Simulation summary

Compound; Space group; Case; Functional; Remark; Result
MgMnNi4Au2N2; I4/mmm; -2% equibiaxial strain in (100); HSE06; "not the ground state; doubtful"; average volume per atom 11.8 Å³/atom
Pd3Cu; Pmm2; -; HSE06; -; lowest ω_opt(Γ) (< 0 if imaginary) 79.32 cm⁻¹
ordered Cd0.4Zn0.6Se0.2Te0.8; R3m; -; AM05; -; calculated minimum direct band gap 0.536 eV
LiLa2TaS4O2; P1; -; BLYP; -; heat of formation -2.31 eV atom⁻¹